Computed values

CdRb2F2Cl2, (100)-oriented slab, about 9 Å thick (on the ordered crystal's own axes), with Hg for the outermost Cd / HSE12s / calculated electronic band gap: 4.54 eV
YB [R-3m], neutral Y vacancy, 28-atom cell / r2SCAN+D3(BJ)-ATM / density of electronic states g(E) within roughly 0.4 eV on either side of the Fermi level: 0.659 states/eV per atom
CuGdO2, (11-20)-oriented slab, about 7 Å thick (on the ordered crystal's own axes), with Co for the outermost Gd / GGA-PBEsol / EA: 4.87 eV
MnTa2F12, sheet / r²SCAN / maximum spin magnetic moment on a single atom: 4.434 μB
CoRuZrSc [F-43m], (110) slab, 11.2 Å film / BEEF-vdW (remark: doubtful: it includes the strain energy of another functional's geometry) / surface energy σ: 1.98 J/m²
Rb6TeSe5 [P31m] / PBE0 / calculated electronic band gap: 2.48 eV
ZnTl2MgF6 [Fm-3m], Au-on-Zn substitution, 1 in 4 / r2SCAN+rVV10 / total magnetization of the cell: 1 μB / maximum spin magnetic moment on a single atom: 0.661 μB
Th2N2S [P-3m1], (11-20) slab, 8.0 Å film / HSE / EA: 1.76 eV
In2Rh3Mg [P-3m1], (10-10) slab, 3.9 Å film / DFT-LDA (remark: doubtful: it includes the strain energy of another functional's geometry) / surface energy σ: 2.16 J/m²
LuCrO4 [I41/amd], neutral Lu vacancy, 36-atom cell / r²SCAN / mean outward NN displacement Δr around the defect: 0.110 Å / displacement d_max of the most displaced host atom: 0.177 Å
Cu2Ge3O8 [C2/m], (110) slab, 9.7 Å film / HLE16 (remark: not the ground state) / net magnetization: 0.15 μB per atom
AlTi2O5 [Cmcm], (001) slab, 9.7 Å film / optPBE-vdW (remark: doubtful: it includes the strain energy of another functional's geometry) / surface energy σ: 1.55 J/m²
scandium thiophosphate, Sn-on-Sc substitution in a sheet, 1 in 6 / r2SCAN+rVV10 / total magnetization of the cell: 1 μB / maximum spin magnetic moment on a single atom: 0.214 μB
BiSrCsBr6 [P312], neutral Bi on the Br site, 27-atom cell, from the pure elements / HSE / E_form: 3.54 eV
Sn2BaTe3 [Pmc2_1] / HSE / a-axis lattice constant: 4.436 Å / lattice constant b: 11.91 Å / cell length c: 8.160 Å / density: 5.837 g/cc / average nearest-neighbor distance: 3.099 Å / shortest interatomic distance d_min: 2.904 Å
alpha-iron disilicide, As-on-Si substitution, 1 in 16 / HSE (remark: doubtful: the cells may be in different spin or electronic states, so their differences needn't come from the stated change) / substitution energy E_sub: 0.62 eV
Au3Ge2 [P-1], (110) slab, 8.9 Å film / GGA-PBEsol / surface energy σ: 0.70 J/m²
Pd14MnW [P4/mmm], neutral W on the Pd site (site 3 of 5), 32-atom cell, from the pure elements / r2SCAN+rVV10 / E_form: -0.19 eV
Ag2Zn5Al [I4/mmm], neutral Ag-on-Al antisite, 32-atom cell / r²SCAN / density of electronic states g(E) within roughly 0.4 eV on either side of the Fermi level: 0.259 states/eV per atom
CdK2SiTe4, (100)-oriented slab, about 13 Å thick (on the ordered crystal's own axes) / rVV10 / calculated E_g^dir: 1.249 eV
SrHOCl [P6_3mc], (11-20) slab, 10.3 Å film / HSE / slab thickness d between the centres of the outermost atoms: 8.933 Å / shortest interatomic distance d_min: 0.958 Å
Hf3Te [I-4] / AM05 (remark: doubtful: it includes the strain energy of another functional's geometry) / E_f: -0.39 eV/atom
ZnCd2O3 [Imm2], Ga-on-Cd substitution, 1 in 10 / HSE / substitution energy E_sub: -1.96 eV
Mg3S2Se [Immm], (010) slab, 7.9 Å film / GGA-PBEsol / EA: 3.08 eV